DFT (PBEsol) gives tetragonal strontium tin oxide [#140] (-3.6% strain applied along the [110] axis) (remark: doubtful) a hole effective mass mh* harmonically averaged over directions of 1.554 mₑ. DFT (PBEsol) gives ordered Pb2CdSe1.5Te1.5 [#8] (remark: doubtful: the gap is so narrow that the bands may be inverted) a hole effective mass mh* harmonically averaged over directions of 0.197 mₑ. rSCAN gives Bi2AuCuBa4 [#123] a hole effective mass mh* harmonically averaged over directions of 0.155 mₑ. r2SCAN meta-GGA predicts that ordered CsCaP0.5As0.5 [#99] has a hole effective mass mh* harmonically averaged over directions of 1.200 mₑ and a median optical transition energy of 4.213 eV. r2SCAN meta-GGA predicts that scheelite lutetium vanadate (under +1.5% shear between [001] and [100]) has a hole effective mass mh* harmonically averaged over directions of 2.111 mₑ, a strain energy of 0.499 meV per atom and a shear component of the stress tensor of 0.957 GPa. GLLB-SC predicts that hexagonal dilithium peroxide [#194] (-1.5% strain applied along the [1-100] axis) (remark: doubtful) has a hole effective mass mh* harmonically averaged over directions of 2.480 mₑ. HSE06 hybrid DFT gives NaC9H7O7 [#2] (-0.5% strain applied along the [001] axis) (remark: doubtful) a hole effective mass mh* harmonically averaged over directions of 2.360 mₑ. r2SCAN+rVV10 predicts that Bi2Se2S [#160] has a hole effective mass mh* harmonically averaged over directions of 0.489 mₑ, a Voigt–Reuss–Hill shear modulus of 21.13 GPa, an aggregate Young's modulus Y (VRH) of 52.81 GPa and a ν_VRH of 0.249. DFT (PBEsol) gives InAl3P3Sb [Pmm2] (remark: doubtful) a hole effective mass mh* harmonically averaged over directions of 0.251 mₑ. GLLB-SC gives strontium dioxide (SrO2) [#15] (under +1.5% shear between [010] and [001]) (remark: doubtful: the differences between the cells may be largely numerical noise or rounding) a hole effective mass mh* harmonically averaged over directions of 2.324 mₑ. DFT-LDA gives CdHgMgS3 [#156] a hole effective mass mh* harmonically averaged over directions of 0.328 mₑ. DFT (PBEsol) gives tetragonal tungstia [#130] (-1.5% strain applied along the [001] axis) (remark: doubtful: the cell's symmetry or starting geometry may have kept it from a lower structure) a hole effective mass mh* harmonically averaged over directions of 1.645 mₑ, a median optical transition energy of 4.124 eV and a strain energy of 2.222 meV per atom. DFT (PBEsol) gives cubic K2SnCl6 [Fm-3m] (remark: doubtful) a hole effective mass mh* harmonically averaged over directions of 1.364 mₑ. OFR2 predicts that AuYOS [#67] has a hole effective mass mh* harmonically averaged over directions of 0.305 mₑ. HLE16 predicts that Mg3BeS2Se2 [#160] has a hole effective mass mh* harmonically averaged over directions of 0.882 mₑ. DFT (PBEsol) gives Lu2C3N6 [#12] (remark: doubtful) a hole effective mass mh* harmonically averaged over directions of 1.328 mₑ. r2SCAN meta-GGA predicts that Ag4InGaB2S8 [C2] has a hole effective mass mh* harmonically averaged over directions of 0.948 mₑ. r2SCAN meta-GGA predicts that stannite Cu2CdSiTe4 [I-42m] has a hole effective mass mh* harmonically averaged over directions of 0.195 mₑ. DFT-LDA gives NbHf2AlO8 [#119] a hole effective mass mh* harmonically averaged over directions of 1.945 mₑ. DFT (PBEsol) gives NiCa3O4 [#167] a hole effective mass mh* harmonically averaged over directions of 3.489 mₑ and a maximum local spin moment of 1.246 Bohr magnetons. vdW-DF predicts that BiBr2I [#12] (remark: doubtful) has a hole effective mass mh* harmonically averaged over directions of 1.981 mₑ. EV93 gives C4H5N3O2 [#1] (at 6 GPa) a hole effective mass mh* harmonically averaged over directions of 1.571 mₑ. r2SCAN+rVV10 gives Pb2NaF5 [#139] a hole effective mass mh* harmonically averaged over directions of 2.141 mₑ. r2SCAN meta-GGA gives CsScH2P2O8 [P21/c] (remark: doubtful) a hole effective mass mh* harmonically averaged over directions of 2.828 mₑ.